Relaxed structures from a DFT study of interstitial Mn at the 90° Shockley partial in Si (Fd-3m)

They can include metastable forms and reference structures, such as a clean host or a free molecule. Learned potentials proposed many of the starting structures, and made any amorphous part.

The defect in the dipole's cell (MnSi576, charge -1, net moment 4 μB), relaxed in r2SCAN:
577
Lattice="18.8433 -18.9121 -0.0004 21.0148 18.9121 -0.0003 0 0 15.3992" pbc="T T T"
Si 16.462 -12.989 0.037
Si 23.084 -12.993 0.044
Si 18.675 -12.202 0.034
Si 25.255 -12.159 0.04
Si 11.928 -9.859 0.025
Si 7.475 -6.662 0.046
Si 9.704 -5.793 0.043
Si 31.817 -2.867 0.044
Si 30.74 3.351 0.036
Si 30.721 5.773 0.028
Si 32.951 6.653 0.036
Si 26.253 9.052 0.003
Si 28.494 9.85 0.028
Si 15.168 12.177 0.024
Si 21.754 12.211 0.031
Si 17.344 13.007 0.028
Si 23.97 12.997 0.042
Si 21.011 -16.153 0.09
Si 16.564 -15.349 0.07
Si 9.695 -3.376 0.065
Si 5.071 -2.75 0.1
Si 37.985 -0.386 0.145
Si 35.37 2.76 0.075
Si 8.648 2.899 0.129
Si 4.343 3.567 0.097
Si 17.25 15.359 0.068
Si 23.875 15.357 0.08
Si 19.429 16.164 0.077
Si 31.605 -0.522 0.211
Si 4.747 -0.394 0.25
Si 2.493 0.402 0.174
Si 35.742 0.409 0.178
Si 9.092 0.62 0.529
Si 11.358 0.63 1.427
Si 15.734 -0.396 1.701
Si 26.423 -3.594 1.837
Si 13.145 -3.477 1.826
Si 19.888 -3.545 1.844
Si 28.614 -2.847 1.844
Si 15.444 -2.743 1.827
Si 22.12 -2.739 1.845
Si 22.359 -0.386 1.803
Si 17.993 0.395 1.771
Si 24.599 0.411 1.777
Si 18.279 2.744 1.826
Si 11.775 2.912 1.787
Si 20.514 3.549 1.844
Si 13.988 3.599 1.809
Si 14.052 5.938 1.848
Si 15.292 -9.844 1.925
Si 21.942 -9.848 1.923
Si 28.518 -9.795 1.876
Si 17.522 -9.058 1.918
Si 24.136 -9.041 1.917
Si 30.74 -6.79 1.891
Si 17.552 -6.695 1.881
Si 24.152 -6.699 1.883
Si 32.91 -5.956 1.947
Si 13.081 -5.858 1.879
Si 19.783 -5.904 1.878
Si 26.353 -5.927 1.87
Si 29.049 -0.501 1.89
Si 24.956 2.752 1.853
Si 27.259 3.488 1.861
Si 20.627 5.909 1.876
Si 27.33 5.864 1.899
Si 29.597 6.612 1.947
Si 16.257 6.707 1.869
Si 22.861 6.699 1.888
Si 9.686 6.801 1.867
Si 16.28 9.051 1.904
Si 22.896 9.062 1.919
Si 11.904 9.806 1.876
Si 25.129 9.845 1.931
Si 18.477 9.857 1.914
Si 18.44 12.211 1.949
Si 17.701 -16.144 2.004
Si 19.896 -15.351 2.007
Si 13.093 -13.027 1.966
Si 19.788 -12.996 1.965
Si 15.318 -12.214 1.956
Si 21.984 -12.201 1.963
Si 10.812 -9.034 1.952
Si 10.825 -6.628 1.956
Si 6.319 -5.891 1.976
Si 32.845 -3.621 1.998
Si 6.248 -3.518 2.013
Si 8.468 -2.651 2.026
Si 34.987 -2.745 1.992
Si 31.958 2.652 1.992
Si 5.442 2.767 2.032
Si 34.179 3.514 1.99
Si 7.569 3.662 2.041
Si 7.508 5.993 1.972
Si 29.609 9.02 1.951
Si 25.107 12.216 1.962
Si 20.64 13.004 1.96
Si 20.539 15.359 1.997
Si 22.737 16.151 2.011
Si 1.426 -0.4 2.091
Si 34.644 -0.394 2.105
Si 39.037 0.41 2.075
Si 32.356 0.309 2.237
Si 5.814 0.42 2.199
Si 8.091 -0.313 2.387
Si 12.371 -0.305 3.423
Si 14.662 0.406 3.601
Si 12.023 -2.648 3.742
Si 19.055 -0.4 3.711
Si 25.604 -0.4 3.71
Si 27.829 0.345 3.661
Si 21.3 0.41 3.733
Si 14.993 2.75 3.727
Si 10.774 3.761 3.738
Si 18.634 -9.846 3.848
Si 25.222 -9.825 3.846
Si 14.164 -9.056 3.845
Si 20.847 -9.053 3.843
Si 27.417 -9.048 3.804
Si 14.192 -6.674 3.808
Si 20.874 -6.695 3.808
Si 27.414 -6.73 3.794
Si 29.629 -6.045 3.793
Si 16.445 -5.906 3.801
Si 23.085 -5.893 3.805
Si 29.639 -3.741 3.755
Si 16.543 -3.542 3.76
Si 23.183 -3.539 3.774
Si 18.803 -2.753 3.766
Si 25.401 -2.754 3.761
Si 28.354 2.667 3.793
Si 21.595 2.76 3.771
Si 17.216 3.539 3.754
Si 23.857 3.55 3.781
Si 17.322 5.896 3.79
Si 23.964 5.912 3.812
Si 10.78 6.066 3.779
Si 12.999 6.742 3.779
Si 19.536 6.699 3.804
Si 26.219 6.679 3.826
Si 13.002 9.062 3.802
Si 19.57 9.058 3.835
Si 15.196 9.846 3.83
Si 21.786 9.85 3.848
Si 21.013 -16.153 3.94
Si 16.556 -15.353 3.92
Si 16.456 -12.994 3.886
Si 23.084 -12.993 3.894
Si 18.67 -12.206 3.884
Si 25.255 -12.158 3.89
Si 11.925 -9.861 3.875
Si 7.475 -6.663 3.895
Si 9.705 -5.793 3.893
Si 9.696 -3.376 3.914
Si 5.072 -2.751 3.949
Si 31.755 -2.85 3.924
Si 35.36 2.753 3.925
Si 30.712 3.354 3.893
Si 4.344 3.567 3.946
Si 30.709 5.774 3.883
Si 32.942 6.649 3.886
Si 26.252 9.057 3.855
Si 28.494 9.849 3.876
Si 15.162 12.182 3.866
Si 21.755 12.21 3.88
Si 17.339 13.008 3.875
Si 23.971 12.996 3.891
Si 17.238 15.361 3.912
Si 23.876 15.356 3.928
Si 19.419 16.162 3.924
Si 37.954 -0.392 3.996
Si 2.498 0.402 4.022
Si 35.694 0.397 4.03
Si 8.649 2.898 3.978
Si 4.751 -0.394 4.099
Si 31.216 -0.572 4.171
Si 9.095 0.62 4.378
Si 11.36 0.63 5.277
Si 29.013 -0.588 5.401
Si 15.732 -0.396 5.555
Si 17.99 0.395 5.63
Si 11.775 2.912 5.638
Si 28.519 -9.793 5.725
Si 30.732 -6.779 5.721
Si 17.552 -6.696 5.731
Si 24.157 -6.695 5.733
Si 13.081 -5.858 5.729
Si 19.783 -5.904 5.729
Si 26.361 -5.922 5.716
Si 26.424 -3.585 5.69
Si 13.144 -3.477 5.677
Si 19.889 -3.544 5.697
Si 28.635 -2.886 5.664
Si 15.443 -2.743 5.678
Si 22.122 -2.738 5.698
Si 22.355 -0.385 5.667
Si 24.593 0.411 5.652
Si 18.278 2.744 5.679
Si 24.949 2.753 5.708
Si 20.514 3.55 5.699
Si 27.25 3.495 5.721
Si 13.989 3.599 5.66
Si 14.052 5.938 5.7
Si 20.626 5.909 5.727
Si 16.257 6.707 5.717
Si 22.86 6.699 5.741
Si 9.686 6.803 5.716
Si 16.279 9.051 5.749
Si 11.902 9.817 5.722
Si 13.088 -13.028 5.815
Si 19.788 -12.995 5.814
Si 15.315 -12.216 5.805
Si 21.984 -12.199 5.812
Si 15.29 -9.845 5.774
Si 21.944 -9.846 5.772
Si 17.521 -9.059 5.768
Si 10.812 -9.033 5.802
Si 24.139 -9.037 5.767
Si 10.825 -6.627 5.806
Si 32.908 -5.959 5.791
Si 6.32 -5.891 5.825
Si 32.844 -3.623 5.836
Si 34.984 -2.752 5.844
Si 31.949 2.644 5.841
Si 34.173 3.511 5.837
Si 27.327 5.869 5.752
Si 7.509 5.995 5.821
Si 29.593 6.619 5.801
Si 29.608 9.024 5.803
Si 22.897 9.062 5.77
Si 25.129 9.846 5.783
Si 18.476 9.856 5.762
Si 18.44 12.211 5.794
Si 25.107 12.216 5.812
Si 20.64 13.002 5.807
Si 20.539 15.358 5.841
Si 17.701 -16.144 5.85
Si 19.896 -15.351 5.855
Si 6.25 -3.519 5.861
Si 8.469 -2.652 5.875
Si 1.426 -0.401 5.934
Si 39.036 0.409 5.91
Si 5.444 2.768 5.881
Si 7.57 3.663 5.89
Si 22.737 16.15 5.857
Si 34.598 -0.406 5.962
Si 5.819 0.421 6.046
Si 32.286 0.287 6.073
Si 8.095 -0.313 6.235
Si 12.368 -0.305 7.274
Si 28.01 0.308 7.383
Si 25.722 -0.39 7.525
Si 14.658 0.406 7.453
Si 27.422 -6.724 7.641
Si 29.64 -6.043 7.638
Si 29.644 -3.739 7.607
Si 16.545 -3.541 7.611
Si 23.197 -3.529 7.625
Si 18.804 -2.752 7.618
Si 25.418 -2.737 7.61
Si 12.022 -2.648 7.593
Si 19.059 -0.4 7.569
Si 21.307 0.409 7.597
Si 14.992 2.75 7.578
Si 28.385 2.653 7.625
Si 21.597 2.76 7.625
Si 17.214 3.541 7.605
Si 23.859 3.548 7.638
Si 10.773 3.761 7.588
Si 17.321 5.897 7.639
Si 10.779 6.066 7.629
Si 12.996 6.748 7.629
Si 12.999 9.069 7.649
Si 16.459 -12.991 7.734
Si 23.086 -12.991 7.743
Si 18.673 -12.203 7.733
Si 25.257 -12.155 7.74
Si 11.927 -9.856 7.725
Si 18.638 -9.843 7.697
Si 25.225 -9.822 7.695
Si 14.166 -9.053 7.695
Si 20.851 -9.049 7.693
Si 27.421 -9.044 7.653
Si 7.474 -6.661 7.746
Si 14.193 -6.672 7.658
Si 20.88 -6.69 7.658
Si 16.446 -5.904 7.651
Si 23.094 -5.885 7.654
Si 9.704 -5.792 7.743
Si 30.727 3.37 7.741
Si 30.716 5.785 7.734
Si 23.965 5.911 7.666
Si 19.536 6.7 7.654
Si 26.22 6.678 7.681
Si 32.947 6.657 7.736
Si 19.57 9.058 7.684
Si 26.252 9.057 7.707
Si 15.197 9.841 7.675
Si 21.785 9.85 7.697
Si 28.494 9.851 7.728
Si 15.166 12.175 7.707
Si 21.755 12.21 7.727
Si 17.342 13.004 7.722
Si 23.971 12.996 7.741
Si 21.016 -16.152 7.787
Si 16.56 -15.35 7.766
Si 9.695 -3.376 7.765
Si 31.776 -2.876 7.786
Si 5.073 -2.751 7.797
Si 37.963 -0.391 7.829
Si 35.363 2.756 7.769
Si 8.648 2.899 7.828
Si 4.346 3.569 7.795
Si 17.248 15.356 7.757
Si 23.877 15.356 7.776
Si 19.426 16.161 7.769
Si 4.755 -0.394 7.943
Si 2.505 0.404 7.861
Si 35.707 0.401 7.853
Si 31.318 -0.593 8.117
Si 9.092 0.62 8.229
Si 11.357 0.63 9.127
Si 29.089 -0.591 9.222
Si 15.73 -0.396 9.405
Si 26.443 -3.572 9.538
Si 13.144 -3.476 9.527
Si 19.897 -3.541 9.546
Si 28.66 -2.878 9.518
Si 15.442 -2.742 9.528
Si 22.133 -2.735 9.547
Si 22.41 -0.385 9.507
Si 17.987 0.397 9.481
Si 24.678 0.399 9.484
Si 18.276 2.746 9.529
Si 11.774 2.912 9.488
Si 13.987 3.6 9.509
Si 20.513 3.551 9.55
Si 14.051 5.939 9.548
Si 15.295 -9.839 9.624
Si 21.949 -9.841 9.622
Si 28.52 -9.791 9.575
Si 17.526 -9.054 9.617
Si 24.144 -9.031 9.616
Si 30.733 -6.77 9.575
Si 17.557 -6.692 9.58
Si 24.166 -6.687 9.583
Si 32.922 -5.983 9.64
Si 13.081 -5.857 9.579
Si 19.789 -5.9 9.578
Si 26.371 -5.911 9.563
Si 24.972 2.747 9.555
Si 27.275 3.477 9.561
Si 20.626 5.911 9.578
Si 27.337 5.857 9.598
Si 16.257 6.707 9.566
Si 22.859 6.701 9.592
Si 9.686 6.804 9.566
Si 16.28 9.05 9.596
Si 22.896 9.063 9.621
Si 11.901 9.823 9.574
Si 25.128 9.847 9.635
Si 18.477 9.855 9.611
Si 18.443 12.208 9.642
Si 17.707 -16.141 9.696
Si 19.901 -15.347 9.703
Si 13.098 -13.017 9.664
Si 19.792 -12.991 9.663
Si 15.323 -12.209 9.654
Si 21.988 -12.195 9.661
Si 10.813 -9.031 9.652
Si 10.825 -6.626 9.656
Si 6.319 -5.891 9.676
Si 32.874 -3.656 9.686
Si 6.247 -3.518 9.712
Si 35.004 -2.76 9.691
Si 8.467 -2.651 9.725
Si 39.058 0.414 9.74
Si 31.973 2.658 9.687
Si 5.442 2.769 9.731
Si 34.191 3.525 9.686
Si 7.569 3.663 9.74
Si 7.509 5.995 9.671
Si 29.597 6.622 9.651
Si 29.609 9.027 9.653
Si 25.106 12.217 9.663
Si 20.642 13.002 9.655
Si 20.544 15.357 9.688
Si 22.741 16.151 9.705
Si 1.44 -0.399 9.772
Si 34.68 -0.404 9.803
Si 32.415 0.321 9.934
Si 5.814 0.421 9.897
Si 8.091 -0.313 10.086
Si 12.366 -0.305 11.124
Si 28.09 0.302 11.262
Si 14.656 0.407 11.302
Si 12.021 -2.648 11.443
Si 19.072 -0.399 11.408
Si 25.774 -0.395 11.391
Si 21.327 0.407 11.428
Si 14.991 2.751 11.427
Si 10.772 3.761 11.438
Si 18.641 -9.839 11.546
Si 25.228 -9.818 11.545
Si 14.169 -9.05 11.545
Si 20.854 -9.046 11.542
Si 27.423 -9.037 11.502
Si 14.195 -6.669 11.508
Si 20.884 -6.687 11.507
Si 27.426 -6.715 11.491
Si 29.64 -6.014 11.49
Si 16.449 -5.903 11.5
Si 23.098 -5.883 11.504
Si 29.669 -3.701 11.473
Si 16.547 -3.54 11.459
Si 23.206 -3.526 11.474
Si 18.807 -2.75 11.465
Si 25.431 -2.737 11.462
Si 28.408 2.656 11.479
Si 21.604 2.759 11.47
Si 17.212 3.543 11.455
Si 23.868 3.545 11.481
Si 17.319 5.9 11.49
Si 23.968 5.908 11.512
Si 10.779 6.066 11.478
Si 12.996 6.746 11.478
Si 19.534 6.702 11.504
Si 26.225 6.67 11.526
Si 13 9.068 11.497
Si 19.568 9.06 11.535
Si 15.201 9.834 11.527
Si 21.784 9.852 11.548
Si 21.013 -16.151 11.637
Si 16.571 -15.343 11.615
Si 16.466 -12.985 11.584
Si 23.087 -12.989 11.593
Si 18.679 -12.198 11.582
Si 25.258 -12.153 11.589
Si 11.931 -9.853 11.574
Si 7.474 -6.662 11.596
Si 9.704 -5.793 11.593
Si 9.694 -3.376 11.615
Si 31.82 -2.885 11.619
Si 5.071 -2.75 11.648
Si 35.38 2.764 11.616
Si 30.744 3.374 11.588
Si 4.345 3.569 11.645
Si 30.724 5.788 11.582
Si 32.955 6.661 11.586
Si 26.254 9.051 11.555
Si 28.494 9.851 11.578
Si 15.175 12.165 11.56
Si 21.754 12.212 11.579
Si 17.349 13 11.572
Si 23.97 12.998 11.592
Si 17.258 15.35 11.609
Si 23.875 15.358 11.627
Si 19.436 16.16 11.618
Si 38.017 -0.388 11.667
Si 2.495 0.404 11.715
Si 35.791 0.416 11.68
Si 8.647 2.899 11.678
Si 4.748 -0.393 11.796
Si 31.443 -0.587 11.896
Si 9.09 0.62 12.079
Si 11.355 0.63 12.978
Si 29.283 -0.572 13.052
Si 15.733 -0.396 13.25
Si 22.409 -0.385 13.347
Si 17.992 0.396 13.32
Si 24.674 0.403 13.323
Si 11.774 2.912 13.337
Si 28.52 -9.791 13.423
Si 30.741 -6.772 13.411
Si 17.558 -6.69 13.429
Si 24.157 -6.696 13.434
Si 13.081 -5.858 13.428
Si 19.789 -5.899 13.427
Si 26.359 -5.922 13.414
Si 26.426 -3.587 13.399
Si 13.144 -3.476 13.376
Si 19.897 -3.54 13.393
Si 28.631 -2.883 13.381
Si 15.443 -2.742 13.376
Si 22.133 -2.734 13.393
Si 18.278 2.746 13.376
Si 24.972 2.747 13.402
Si 27.277 3.469 13.412
Si 13.987 3.6 13.359
Si 20.515 3.55 13.394
Si 14.051 5.939 13.398
Si 20.627 5.91 13.425
Si 27.339 5.851 13.447
Si 16.256 6.708 13.42
Si 22.861 6.7 13.438
Si 9.686 6.804 13.415
Si 11.902 9.82 13.422
Si 13.107 -13.011 13.513
Si 19.79 -12.994 13.514
Si 15.329 -12.204 13.505
Si 21.986 -12.199 13.512
Si 15.298 -9.836 13.474
Si 21.945 -9.845 13.472
Si 17.528 -9.052 13.467
Si 10.813 -9.032 13.502
Si 24.139 -9.038 13.466
Si 10.825 -6.627 13.506
Si 32.93 -5.986 13.49
Si 6.318 -5.89 13.526
Si 32.883 -3.662 13.529
Si 35.015 -2.758 13.539
Si 31.995 2.666 13.526
Si 34.205 3.535 13.535
Si 7.508 5.995 13.52
Si 29.599 6.617 13.5
Si 29.61 9.023 13.502
Si 16.28 9.052 13.453
Si 22.896 9.063 13.469
Si 25.129 9.845 13.482
Si 18.477 9.856 13.464
Si 18.442 12.21 13.498
Si 25.106 12.216 13.512
Si 20.641 13.004 13.509
Si 20.541 15.36 13.545
Si 17.704 -16.142 13.551
Si 19.899 -15.349 13.555
Si 6.247 -3.517 13.562
Si 8.466 -2.651 13.575
Si 1.432 -0.398 13.635
Si 34.781 -0.394 13.616
Si 39.047 0.412 13.612
Si 5.441 2.769 13.581
Si 7.568 3.663 13.59
Si 22.739 16.152 13.559
Si 5.811 0.421 13.748
Si 32.566 0.352 13.683
Si 8.088 -0.313 13.937
Si 12.369 -0.305 14.972
Si 14.66 0.406 15.149
Mn 29.512 -1.426 15.221
Si 27.96 0.334 15.236
Si 27.402 -6.732 15.344
Si 16.447 -5.904 15.349
Si 29.668 -3.812 15.342
Si 16.545 -3.541 15.307
Si 23.195 -3.529 15.324
Si 18.805 -2.752 15.312
Si 25.413 -2.734 15.315
Si 12.022 -2.648 15.292
Si 19.065 -0.4 15.252
Si 25.703 -0.382 15.264
Si 21.315 0.408 15.266
Si 28.393 2.654 15.344
Si 14.993 2.75 15.275
Si 21.6 2.759 15.317
Si 17.215 3.541 15.303
Si 23.863 3.546 15.326
Si 10.773 3.761 15.288
Si 17.321 5.898 15.34
Si 10.779 6.067 15.328
Si 12.997 6.746 15.327
Si 13.001 9.067 15.347
Si 18.638 -9.842 15.397
Si 25.221 -9.826 15.396
Si 14.167 -9.053 15.395
Si 27.418 -9.052 15.353
Si 20.851 -9.049 15.392
Si 14.194 -6.672 15.357
Si 20.879 -6.69 15.357
Si 29.635 -6.102 15.35
Si 23.091 -5.885 15.354
Si 23.967 5.909 15.359
Si 19.536 6.7 15.353
Si 26.224 6.672 15.372
Si 19.569 9.059 15.385
Si 15.199 9.842 15.383
Si 21.785 9.851 15.397
